Simulation summary

We ran r2SCAN+rVV10 on MAX-phase Hf2SnN and found that its flat-surface solar absorptance is 38 %, its Q_LSP (−ε′/ε″) at 633 nm is 0.00, its R at 633 nm is 50 % and its difference in %R between polarizations (λ = 633 nm) is 3 points.

We ran r2SCAN meta-GGA on Mg2 Pb1 Pd4 Si1 (space group R-3m) and found that its flat-surface solar absorptance is 34 %, its Q_LSP (−ε′/ε″) at 800 nm is 1.69, its R at 800 nm is 79 %, its visible light transmission (VLT) at 10 nm film thickness is 47 % and its difference in %R between polarizations (λ = 800 nm) is 1 points.

We ran r2SCAN meta-GGA on KSrHg2 (space group Fm-3m) and found that its flat-surface solar absorptance is 24 %, its Q_LSP (−ε′/ε″) at 800 nm is 3.57, its R at 800 nm is 88 %, its visible light transmission (VLT) at 10 nm film thickness is 74 %, its difference in %R between polarizations (λ = 800 nm) is 0 points and its ratio of the second-largest to the largest principal plasma energy is 1.

When Hf1 S1 Si1 (space group P4/nmm) is calculated with r2SCAN meta-GGA, the flat-surface solar absorptance is 54 %, the Q_LSP (−ε′/ε″) at 633 nm is 0.00 and the R at 633 nm is 43 %.

When Hf3SnC2 (space group P63/mmc) is calculated with r2SCAN meta-GGA, the flat-surface solar absorptance is 46 %, the Q_LSP (−ε′/ε″) at 633 nm is 0.00, the R at 633 nm is 53 %, the visible light transmission (VLT) at 10 nm film thickness is 27 %, the difference in %R between polarizations (λ = 633 nm) is 13 points and the ratio of the second-largest to the largest principal plasma energy is 1.

We ran r2SCAN+rVV10 on Au1 Si1 Th1 (space group P-6m2) and found that its flat-surface solar absorptance is 52 %, its Q_LSP (−ε′/ε″) at 633 nm is 0.00, its R at 633 nm is 43 %, its visible light transmission (VLT) at 10 nm film thickness is 27 % and its difference in %R between polarizations (λ = 633 nm) is 5 points.

We ran r2SCAN meta-GGA on As1 Pd1 S1 (space group P2_13) and found that its flat-surface solar absorptance is 50 % and its visible light transmission (VLT) at 200 nm film thickness is 0.0 %.

When Nb6 Pd1 Rh1 (space group Pm-3) is calculated with r2SCAN+rVV10, the flat-surface solar absorptance is 31 %, the Q_LSP (−ε′/ε″) at 633 nm is 0.20, the R at 633 nm is 66 %, the visible light transmission (VLT) at 10 nm film thickness is 11 %, the difference in %R between polarizations (λ = 633 nm) is 0 points and the avg. imaginary dielectric constant from band-to-band transitions (800–2500 nm) is 73.6.